Simulation summary

With rev-vdW-DF2//r2SCAN+rVV10, we obtain for the reaction MoOF4 → MoOF3* + F* on hydroxylated ZrO₂(1̄11) in the monoclinic phase, with 4.5 bridging OH/nm² (1.33 nm² periodic slab model) (remark: r2SCAN+rVV10 missed its lab check on barriers) an ETS relative to the separated reactants of -1.29 eV. Calculations on NH₃* → NH₂* + H* on Ru(101̄5) precovered with 8.9 O/nm² (periodic surface cell of 1.35 square nanometres) with RPBE//rev-vdW-DF2 (remark: the barrier may be too high, as the path starts above the reactants' lowest state; the layer rearranges into a higher form than its reference, and a lower one may exist; the search may have missed a lower arrangement of the layer) yield a transition-state energy relative to that on the clean surface, both referenced to the gas phase of 0.47 eV. With BEEF-vdW on rev-vdW-DF2 geometries, we obtain for an ordered monolayer of the phosphonic acid C6H7O3P (R-PO(OH)2 → RPO3H* + ½ H2, R = phenyl) on bare (110)-oriented tantalum surface (3.72 × 10¹⁴ molecules/cm², 2 per cell) (remark: not checked against measurements) a ΔE_rxn per molecule (vs uncoated surface + gas, negative if favourable) of -2.83 eV and a work function of the surface without the monolayer of 5.00 eV. Calculations on gaseous SiMe3(OiPr)⁺ (doublet, cation of: isopropoxytrimethylsilane) with ωB97X-D3(BJ) yield a highest Hirshfeld-integrated spin density on a single methyl ligand of 0.61 and a Hirshfeld ρ_spin(OiPr) of 0.17.